Task: estimate the LDA result for wurtzite Al$_{0.75}$Sc$_{0.25}$N doped with 50% Ga on the cation sites (stress-free, one quasi-random Ga24Sc12Al12N48 cell) (remark: the same calculation in HSE06 missed its lab check).
Answer: calculated VBM–CBM gap (counting any defect levels) 3.01 eV

Task: estimate the PW6B95-D3(BJ)//ωB97X-D3(BJ) result for gas-phase ligand exchange between AlCl3 and Si2H6 to form AlHCl2 and SiH3SiH2Cl (remark: not checked against measurements).
Answer: enthalpy change from reactants to products at 298 K 59.2 kJ mol⁻¹